Computed values

| compound | space group | method | result |
|---|---|---|---|
| Ta4CuGaC2 (tantalum copper gallium carbide) | P-6m2, No. 187 | r2SCAN | magnitude of e²qQ/h at the Ga site 56.7 MHz; maximum gallium nuclear quadrupole resonance (NQR) frequency 28.4 MHz; electric field gradient Vzz at C 0.07 ×10²¹ V/m²; asymmetry parameter η of the C EFG tensor 0.00 |
| Rb2AlNp3O12 | R-3m | r2SCAN | total magnetic moment per atom 0.0 μB per atom |
| KNaTiS3 | Cmcm | r2SCAN+rVV10 | hull distance 39 meV atom⁻¹; atomization energy per atom 4.22 eV per atom; ρ_calc 2.25 g/cm^3 |
| Y2ScRhGa3Sn2 | Amm2, No. 38 | r2SCAN | N(EF) 0.37 per eV per atom |
| Li2PuI6 (lithium plutonium iodide) | P-31m, No. 162 | r2SCAN+rVV10 shifted to the HSE06 gap | calculated optical absorption onset relative to Eg 0.07 eV; direct absorption onset at α = 10 μm⁻¹ 1.80 eV; direct optical absorption coefficient α at λ = 589 nm 10 per μm; photovoltaic efficiency limit of a 0.5 μm film from direct optical transitions 30.7 % |
| Mg-Pd-Ga compound Mg5Pd6Ga | Immm, No. 71 | r2SCAN | reflectivity for light of wavelength 450 nm 47 %; reflectivity for light of wavelength 550 nm 59 %; reflectivity for light of wavelength 633 nm 71 %; reflectivity for light of wavelength 650 nm 73 % |
| YbP5 (ytterbium phosphide) | P2_1/m, No. 11 | r2SCAN | density of states at the Fermi energy including spin-orbit interaction 0.82 per eV per atom |
| Ra2Cu2NpSe5 (radium copper neptunium selenide) | C2/m, No. 12 | r2SCAN+rVV10 | conduction-band density-of-states effective mass 7.3 m_e; conduction band effective density of states Nc at 300 K 5e+20 cm^-3; separation between the lowest conduction band and the next one of the same spin 0.04 eV; effective hole mass 1.2 m_e; hole DOS mass mdh 1.5 m_e; effective density of states in the valence band at 300 K 4.8e+19 cm^-3 |
| Cs3NbF7 (cesium niobium fluoride) | Cm, No. 8 | r2SCAN | heat of formation -3.2 eV per atom |
| Sr7V4Te12O41 | P-1, No. 2 | r2SCAN shifted to the HSE06 gap | direct absorption onset at α = 1 μm⁻¹ 4.01 eV; calculated optical absorption onset relative to Eg 0.02 eV; direct absorption onset at α = 10 μm⁻¹ 4.51 eV; direct optical absorption coefficient α at λ = 589 nm 0.00 per μm; photovoltaic efficiency limit of a 0.5 μm film from direct optical transitions 0.0 % |
| Ca5P3 (calcium phosphide) | P6_3/mcm, No. 193 | r2SCAN | electron population outside the atomic regions per formula unit 0.37 |
| Ca2CuO3 | Immm | r2SCAN | magnetic transition temperature (MFA) 490 K; Weiss constant θ -376 K; magnon band width 486 meV; maximum spin wave speed c_max 280 km s⁻¹ |
| Ti4C2ON | P2/m, No. 10 | r2SCAN | volume-specific absorption cross-section σ_abs/V of a small sphere in H₂O (400–700 nm) 23 μm²/μm³; volume-specific absorption cross-section σ_abs/V of a small sphere in H₂O (700–1350 nm) 7.5 μm²/μm³ |
| Mg-In-Sn compound Mg12InSn3 | P4/mmm, No. 123 | r2SCAN | incompressibility 47 GPa |
| Nb3SBr4Cl3 | P3m1 | HSE06 | calculated band gap 1.7 eV |
| Pd-Zn compound Pd3Zn5 | Fmmm, No. 69 | r2SCAN | volume per atom 14 Å3/atom |
| EuIrSn2 | Cmcm | r2SCAN | total magnetic moment per atom 0.0 μB per atom |
| ordered YAu2Ga0.5Al1.5 | P-4m2, No. 115 | r2SCAN | ħω_p 5.47 eV; rms Fermi velocity ⟨v_F²⟩^(1/2) 7.41 ×10⁵ m/s; electrical resistivity times electron MFP 12.7 ×10⁻¹⁶ Ω m²; minimum unscreened plasma frequency 4.32 eV; maximum plasma frequency 5.96 eV; ρ0λ along the best axis 10.8 ×10⁻¹⁶ Ω m² |
| Hf-Mn-Ru compound Hf2MnRu | P4/mmm, No. 123 | r2SCAN | N(EF) 0.69 per eV per atom |
| Zr2Pt4AlSi3 | P-4m2 | r2SCAN | Zr 4d partial density of states at the Fermi level per eV per Zr atom 0.45; Pt 5d partial density of states at the Fermi level per eV per Pt atom 0.21; Al 3p partial density of states at the Fermi level per eV per Al atom 0.15; Si 3p partial density of states at the Fermi level per eV per Si atom 0.16 |
| Ba-Ni-Ir-Zn compound BaNiIrZn | R3m, No. 160 | r2SCAN | unscreened Drude plasma energy 3.35 eV; minimum Drude plasma frequency over polarization directions 2.09 eV; lowest plasmon excitation energy 9.93 eV; solar absorptance of an opaque sample 48 %; visible light transmittance of a 10 nm film 34 %; spectral width of the hyperbolic regime 0.00 eV |
| Sc3CrGa3Ge2 (scandium chromium gallium germanide) | P-62m, No. 189 | r2SCAN | magnitude of e²qQ/h at the Cr site 7.53 MHz; maximum chromium nuclear quadrupole resonance (NQR) frequency 3.77 MHz; electric field gradient Vzz at Ga -8.44 ×10²¹ V/m²; asymmetry parameter η of the Ga EFG tensor 0.35; magnitude of e²qQ/h at the Ga site 34.9 MHz; maximum gallium nuclear quadrupole resonance (NQR) frequency 17.8 MHz |
| Na2(OH)I | P21/m | r2SCAN+SOC | magnitude of the valence-band spin splitting 0.00 meV; valence-band spin-splitting coefficient α 0.00 eV Å; conduction-band spin splitting 0.00 meV; k-linear conduction-band spin-splitting coefficient 0.00 eV Å |
| Mg-Zr-Pt compound Mg2ZrPt9 | P4/mmm, No. 123 | r2SCAN | average Bader volume of Mg 5.0 Å^3; average Bader volume of Zr 11.2 Å^3; average Bader volume of Pt 18.3 Å^3 |
| InP2S6 | R3, No. 146 | r2SCAN+rVV10 | stiffness matrix element C11 66.3 GPa; stiffness matrix element C12 27.7 GPa; stiffness matrix element C13 4.7 GPa; stiffness matrix element C33 29.8 GPa; stiffness matrix element C44 6.4 GPa; stiffness matrix element C14 -0.6 GPa |
| Ca4CuAuN2 (calcium copper gold nitride) | Amm2, No. 38 | r2SCAN | heat of formation -0.8 eV per atom |
| Y-Ni-In compound Y3Ni2In3 | P-62m, No. 189 | r2SCAN | electric field gradient Vzz at Y 4.17 ×10²¹ V/m²; asymmetry parameter η of the Y EFG tensor 0.16; electric field gradient Vzz at Ni 6.15 ×10²¹ V/m²; asymmetry parameter η of the Ni EFG tensor 0.00; magnitude of e²qQ/h at the Ni site 24.1 MHz; maximum nickel nuclear quadrupole resonance (NQR) frequency 12.0 MHz |
| NaTaBr6 | R-3 | r2SCAN+rVV10 | E(VB) − E(VB−1) 0.01 eV |
| PdPt8B5 (palladium platinum boride) | C2/m, No. 12 | r2SCAN | interband part of Im ε(ω) at a photon energy of 3 eV 15; interband part of Im ε(ω) at a photon energy of 5 eV 12 |
| C4H6ClCuN10 | P2/c, No. 13 | r2SCAN+rVV10 | E(VB) − E(VB−1) 0.09 eV |
| Sr2GeBr6 | P21/c | r2SCAN | r2SCAN Eg w/o SOC 3.49 eV |
| Fe2SnP (iron tin phosphide) | Pmmn, No. 59 | r2SCAN | 3d orbital population per Fe atom (occupied states) 6.9; barycentre of the filled part of the Fe 3d band referenced to the Fermi energy -2.51 eV; 5s orbital population per Sn atom (occupied states) 1.5; barycentre of the filled part of the Sn 5s band referenced to the Fermi energy -7.58 eV; 5p orbital population per Sn atom (occupied states) 2.7; barycentre of the filled part of the Sn 5p band referenced to the Fermi energy -3.47 eV |